Calculations on vacancy-compensated Sr-doped HfO2 (monoclinic, P21/c) with 3.12% Sr on cation sites and 1.56% vacancies on O sites (-1% biaxial strain relative to the polar phase's (111) plane, lowest-energy orientation for this phase, one Hf31SrO63 SQS cell) with r2SCAN+rVV10 (remark: the monoclinic phase is strongly distorted) yield an average Born effective charge of Sr of 2.69 e, an average Born effective charge of Hf of 5.15 e and an average Born effective charge of O of -2.58 e.
With r2SCAN+rVV10, we obtain for monoclinic (P21/c) ZrO2 with Sr on 3.12% of the cation sites and compensating vacancies on 1.56% of the O sites (clamped to the polar phase's (001) plane at +3% biaxial strain, in its own lowest orientation, one quasi-random Zr31SrO63 cell) an average Born effective charge of Sr of 2.67 e, an average Born effective charge of Zr of 5.26 e and an average Born effective charge of O of -2.63 e.